DFT results

When rhombohedral LiNiCo3O8 (space group R-3m, no. 166) is calculated with DFT-r2SCAN, the ρ_calc is 4.71 g cm⁻³, the formation energy with respect to competing phases is 75 meV per atom, the cohesive energy of the solid is 4.55 eV/atom and the density of states at the Fermi energy is 0.29 per eV per atom. We ran DFT-r2SCAN on rhombohedral NaScS2 (space group R-3m, no. 166) and found that its theoretical bandgap energy is 2.06 eV. We ran r²SCAN+rVV10 on cubic RbSnBr3 and found that its E_form is -1.28 eV/atom. We ran r²SCAN+U on rhombohedral Mn3(AsO4)2 (space group R-3m, no. 166) and found that its largest local moment is 4.24 μB, its saturation magnetization is 0.00 T and its energy gain of the FM state over the most stable alternative spin configuration is -25 meV per magnetic atom. When cubic Ta4MoOs3 (space group Im-3m, no. 229) is calculated with DFT-PBE, the shear modulus of elasticity is 89.3 GPa and the tensile modulus is 242 GPa. When cubic RbSrAlF6 (space group F-43m, no. 216) is calculated with DFT-r2SCAN, the ρ_calc is 4.15 g cm⁻³ and the cohesive energy of the solid is 5.05 eV/atom. We ran DFT-HSE06 on LiSrVO4 (space group P21) and found that its theoretical bandgap energy is 5.21 eV. We ran DFT-r2SCAN on orthorhombic Na2IrH7 (space group Cmcm, no. 63) and found that its ρ_calc is 3.91 g cm⁻³, its formation energy with respect to competing phases is -54 meV per atom and its cohesive energy of the solid is 2.93 eV/atom.